Calculated properties

Formula	Space group	System	Functional	Result
rhombohedral Sb2Te3	R-3m	+3.6% shear strain between [1-100] and [11-20]	r2SCAN+D3(BJ)	E_strain 3.817 meV atom⁻¹; shear stress component 1.037 GPa
Mo2SSe2Te3W	Cm	biaxial ε∥ = -3%, (001) plane	rVV10	E_strain 23.16 meV atom⁻¹; mean in-plane stress σ∥ (positive = tensile) -5.385 GPa
SnSi4Ge2C	Pm	+2% biaxial strain in the (001) plane, other dimensions held	PET-OMAD-S (machine-learned potential)	E_strain 8.827 meV atom⁻¹; mean in-plane stress σ∥ (positive = tensile) 3.534 GPa
CSi7	Pmm2	under uniaxial strain of +1.2% in the [010] direction	LDA	E_strain 1.363 meV atom⁻¹; stress along the uniaxial loading direction (positive for tension) 2.052 GPa
Pb4S2SeTe	P4mm	+1.5% uniaxial strain along [100]	r2SCAN	E_strain 1.128 meV atom⁻¹; stress along the uniaxial loading direction (positive for tension) 0.809 GPa
BeSTeZn	R3m	under uniaxial strain of +1.6% in the [0001] direction	mBEEF	E_strain 2.628 meV atom⁻¹; stress along the uniaxial loading direction (positive for tension) 2.275 GPa
wurtzite SeZn	-	+1% uniaxial deformation along [11-20], cell otherwise fixed	rMS-RPBEl	E_strain 0.874 meV atom⁻¹; stress along the uniaxial loading direction (positive for tension) 1.059 GPa
BaNiO3	P63mc	under uniaxial strain of +0.8% in the [1-100] direction	MACE-MPA-0 (machine-learned potential)	E_strain 0.394 meV atom⁻¹; stress along the uniaxial loading direction (positive for tension) 1.221 GPa
Ag2InS4Sc	I-4	shear strain of +2.4% between the [001] and [100] directions	PET-MAD-S 1.6 (machine-learned potential)	E_strain 0.720 meV atom⁻¹; shear stress component 0.360 GPa
Br3ClH3I2Li3	Cm	+1% biaxial strain parallel to (001), zero out-of-plane strain	AM05	E_strain 0.363 meV atom⁻¹; mean in-plane stress σ∥ (positive = tensile) 0.232 GPa
LiLuNiSn	F-43m	-1% biaxial strain in the (001) plane	LDA	E_strain 1.981 meV atom⁻¹; mean in-plane stress σ∥ (positive = tensile) -2.083 GPa
InAl3N3P	Pm	-1.5% biaxial strain in the (001) plane	PBEsol	E_strain 5.571 meV atom⁻¹; mean in-plane stress σ∥ (positive = tensile) -4.259 GPa
Pb4SeSnTe4	C2/m	under uniaxial strain of -1% in the [001] direction	GFN1-xTB (tight binding)	E_strain 0.422 meV atom⁻¹; stress along the uniaxial loading direction (positive for tension) -0.435 GPa
Al3AsP2	P3m1	biaxial ε∥ = +2.25%, (0001) plane	PET-OMat-S (machine-learned potential)	E_strain 11.31 meV atom⁻¹; mean in-plane stress σ∥ (positive = tensile) 3.596 GPa
AlNi6Zr	P4/mmm	biaxial ε∥ = +1.5%, (110) plane	EAM (force field)	E_strain 3.684 meV atom⁻¹; mean in-plane stress σ∥ (positive = tensile) 3.059 GPa
Se5Zr	Cmcm	under uniaxial strain of -2.4% in the [001] direction	r2SCAN+D3(BJ)-ATM	E_strain 3.573 meV atom⁻¹; stress along the uniaxial loading direction (positive for tension) -1.834 GPa
rhombohedral Sb	R-3m	shear strain of +1.12% between the [1-100] and [0001] directions	PET-OMAD-S (machine-learned potential)	E_strain 0.374 meV atom⁻¹; shear stress component 0.348 GPa
BBaBrO3Pb	P3	biaxial ε∥ = -1.2%, (0001) plane	r2SCAN-L	E_strain 1.879 meV atom⁻¹; mean in-plane stress σ∥ (positive = tensile) -0.998 GPa
Ca2SSe2Sr	Immm	-3.6% biaxial strain parallel to (001), zero out-of-plane strain	PBEsol	E_strain 28.82 meV atom⁻¹; mean in-plane stress σ∥ (positive = tensile) -5.425 GPa
AlN	P42/mnm	biaxial ε∥ = +1%, (110) plane	PET-MAD-S 1.6+D3(BJ) (machine-learned potential)	E_strain 2.804 meV atom⁻¹; mean in-plane stress σ∥ (positive = tensile) 4.183 GPa
La2O6SnSr	R-3	under uniaxial strain of -4.5% in the [11-20] direction	PET-OMat-S (machine-learned potential)	E_strain 14.07 meV atom⁻¹; stress along the uniaxial loading direction (positive for tension) -5.947 GPa
ordered Hf0.5Ti0.5O2	I41md	+3.6% uniaxial deformation along [001], cell otherwise fixed	PET-OMat-S+D3(BJ) (machine-learned potential)	E_strain 20.74 meV atom⁻¹; stress along the uniaxial loading direction (positive for tension) 15.34 GPa
AgAuN4Te2	P-1	under uniaxial strain of +0.75% in the [010] direction	r2SCAN+D3(BJ)	E_strain 0.049 meV atom⁻¹; stress along the uniaxial loading direction (positive for tension) 0.049 GPa
ordered In0.25Ga0.75As	Pmm2	biaxial ε∥ = -0.5%, (010) plane	r2SCAN	E_strain 0.549 meV atom⁻¹; mean in-plane stress σ∥ (positive = tensile) -0.736 GPa
rhombohedral Al4C3	R-3m	-1.5% uniaxial strain along [1-100]	PET-OMat-S (machine-learned potential)	E_strain 2.270 meV atom⁻¹; stress along the uniaxial loading direction (positive for tension) -4.141 GPa
YNbN2	P63/mmc	+1.5% biaxial strain in the (0001) plane	mBEEF	E_strain 8.171 meV atom⁻¹; mean in-plane stress σ∥ (positive = tensile) 7.566 GPa
ordered Ge0.25Si0.75	P-6m2	biaxial ε∥ = -1%, (0001) plane	r2SCAN	E_strain 3.117 meV atom⁻¹; mean in-plane stress σ∥ (positive = tensile) -2.397 GPa
CuKNa4O2Se	P4/mmm	under uniaxial strain of +1.5% in the [001] direction	LDA	E_strain 1.290 meV atom⁻¹; stress along the uniaxial loading direction (positive for tension) 1.409 GPa
AtH2Na3	I4/mmm	biaxial ε∥ = -2%, (001) plane	rev-vdW-DF2	E_strain 5.425 meV atom⁻¹; mean in-plane stress σ∥ (positive = tensile) -1.180 GPa
CCdN2	R-3m	+1% biaxial strain parallel to (0001), zero out-of-plane strain	r2SCAN+D3(BJ)-ATM	E_strain 1.497 meV atom⁻¹; mean in-plane stress σ∥ (positive = tensile) 1.789 GPa
Al2InN4Sc	P-4m2	biaxial ε∥ = +1.6%, (001) plane	SCAN	E_strain 3.034 meV atom⁻¹; mean in-plane stress σ∥ (positive = tensile) 2.821 GPa
As2BiGa4P	I-4	biaxial ε∥ = +0.8%, (110) plane	GFN1-xTB (tight binding)	E_strain 1.012 meV atom⁻¹; mean in-plane stress σ∥ (positive = tensile) 0.753 GPa